DFT results

TM run on In7P3As4 (space group R3), Ge substituting for As (site 2 of 2), 1 in 8 (remark: doubtful: it includes the strain energy of another functional's geometry) finished: substitutional energy = 1.3 eV
PET-OMat-S (machine-learned potential) run on Cs2PdF4 (space group P4/mmm), Sr substituting for Cs, 1 in 8 finished: substitutional energy = -2.3 eV
PET-MAD-S 1.6 (machine-learned potential) run on Fr2ThAt6 (space group Fm-3m), Cl substituting for At, 1 in 24 finished: substitutional energy = -1.2 eV
DFT (PBEsol) run on cubic Cu4 Sn1 Sr1 (space group F-43m), substitutional Mn impurity at the Cu site, 1 of 16 replaced finished: substitutional energy = 1.0 eV
HSE06 hybrid DFT run on NaCl-type gallium(II) telluride, substitutional Au impurity at the Ga site, 1 of 16 replaced (remark: doubtful) finished: substitutional energy = 0.3 eV
TM run on tetragonal Co3 Fe1 Pt4 (space group I4/mmm), substitutional Ir impurity at the Co site (next to 4 Co and 8 Pt), 1 of 12 replaced (remark: doubtful: it includes the strain energy of another functional's geometry) finished: substitutional energy = 0.5 eV
HSE06 hybrid DFT run on hexagonal trititanium aluminide (Ti3Al) (space group P63/mmc), substitutional W impurity at the Ti site, 1 of 18 replaced (remark: doubtful: it includes the strain energy of another functional's geometry) finished: substitutional energy = 0.4 eV
SOGGA run on cubic In1 Pd3 (space group Pm-3m), substitutional Re impurity at the Pd site, 1 of 24 replaced (remark: doubtful: it includes the strain energy of another functional's geometry) finished: substitutional energy = 2.1 eV
SevenNet-l3i5+D3(BJ) (machine-learned potential) run on monoclinic Cd2 Hg1 Mg1 S4 (space group Pm), substitutional Ag impurity at the Mg site, 1 of 4 replaced finished: substitutional energy = 3.0 eV
rev-vdW-DF2 run on cubic Au1 Nb6 Ru1 (space group Pm-3), substitutional Li impurity at the Au site, 1 of 4 replaced (remark: doubtful: it includes the strain energy of another functional's geometry) finished: substitutional energy = 2.0 eV
r2SCAN meta-GGA run on NaCl-type indium(III) phosphide, substitutional Sc impurity at the In site, 1 of 16 replaced finished: substitutional energy = -2.5 eV
DFT-LDA run on tetragonal aluminum (Al) (space group I4/mmm), substitutional vanadium atom, 1 of 36 replaced (remark: doubtful: it includes the strain energy of another functional's geometry) finished: substitutional energy = -0.5 eV
rev-vdW-DF2 run on paraguanajuatite (bismuth triselenide), substitutional Sc impurity at the Bi site, 1 of 14 replaced (remark: doubtful: it includes the strain energy of another functional's geometry) finished: substitutional energy = -3.3 eV
DFT (PBEsol) run on monoclinic Hf1 Se3 Te1 Ti1 (space group P21/m), substitutional Bi impurity at the Ti site, 1 of 4 replaced (remark: doubtful: it includes the strain energy of another functional's geometry) finished: substitutional energy = 3.0 eV
vdW-DF3-opt2 run on TaMoS3Te (space group Pm), N substituting for S (site 1 of 6), 1 in 12 finished: substitutional energy = 1.8 eV
DFT (PBEsol) run on AuCu3-type UIn3, substitutional Al impurity at the In site, 1 of 24 replaced finished: substitutional energy = 0.1 eV
optPBE-vdW run on triclinic Se5 Sn5 Te1 (space group P-1), substitutional As impurity at the Se site (site 1 of 3), 1 of 15 replaced (remark: doubtful: it includes the strain energy of another functional's geometry) finished: substitutional energy = 1.1 eV
r2SCAN meta-GGA run on scandium aluminate perovskite, substitutional Ta impurity at the Al site, 1 of 8 replaced finished: substitutional energy = 4.3 eV
HSE06 hybrid DFT run on La4GeTe3 (space group Cmmm), As substituting for Ge, 1 in 4 (remark: doubtful: it includes the strain energy of another functional's geometry) finished: substitutional energy = -1.3 eV
r2SCAN meta-GGA run on hexagonal B4 Mo1 Ti1 (space group P6/mmm), substitutional C impurity at the B site, 1 of 16 replaced finished: substitutional energy = 2.2 eV
r²SCAN-L run on tetragonal Bi1 Nb2 Pd9 (space group P4/mmm), substitutional Ta impurity at the Nb site, 1 of 4 replaced (remark: doubtful: it includes the strain energy of another functional's geometry) finished: substitutional energy = -0.2 eV
r²SCAN+D3(BJ) run on monoclinic Ba3 F3 N1 (space group P21/m), substitutional P impurity at the N site, 1 of 4 replaced finished: substitutional energy = -0.5 eV
MACE-MPA-0 (machine-learned potential) run on Ruddlesden-Popper barium orthostannate (space group I4/mmm), substitutional Ge impurity at the O site (next to 1 Sn), 1 of 20 replaced finished: substitutional energy = 6.5 eV
MACE-MPA-0 (machine-learned potential) run on ramsdellite titania (space group Pnma), substitutional Ge impurity at the O site (site 2 of 2), 1 of 16 replaced finished: substitutional energy = 6.2 eV
r²SCAN+SOC run on tetragonal Ir1 Ni2 Pd1 Si2 (space group P4mm), substitutional Bi impurity at the Si site (next to 1 Ir, 4 Ni and 4 Pd), 1 of 8 replaced (remark: doubtful: it includes the strain energy of another functional's geometry) finished: substitutional energy = 3.2 eV
OFR2 run on L12 Pt3In (space group Pm-3m), substitutional Sb impurity at the Pt site, 1 of 24 replaced (remark: doubtful: it includes the strain energy of another functional's geometry) finished: substitutional energy = 0.0 eV
DFT (PBEsol) run on triclinic Al3 As7 Ga4 (space group P1), substitutional Pb impurity at the Al site (site 2 of 2), 1 of 6 replaced finished: substitutional energy = 2.0 eV
r²SCAN+SOC run on S1 Sb2 Se1 Te1, substitutional Pb impurity at the Sb site (site 4 of 6) in a sheet, 1 of 18 replaced (remark: doubtful: it includes the strain energy of another functional's geometry) finished: substitutional energy = -0.7 eV
DFT (PBEsol) run on tetragonal Ag1 P1 S4 Zn1 (space group I-4), substitutional Si impurity at the P site, 1 of 5 replaced finished: substitutional energy = -0.4 eV
r2SCAN meta-GGA run on hexagonal niobium diselenide (NbSe2) (space group P63/mmc), substitutional Cu impurity at the Nb site (site 2 of 2), 1 of 12 replaced (remark: doubtful: it includes the strain energy of another functional's geometry) finished: substitutional energy = 4.0 eV
OFR2 run on tetragonal Bi1 In4 Te2 (space group I41/amd), substitutional P impurity at the Te site, 1 of 8 replaced finished: substitutional energy = 0.7 eV
DFT-LDA run on orthorhombic Al4 Cu1 Ni3 (space group Pmmm), substitutional Ga impurity at the Al site (next to 8 Ni), 1 of 16 replaced (remark: doubtful: it includes the strain energy of another functional's geometry) finished: substitutional energy = 0.6 eV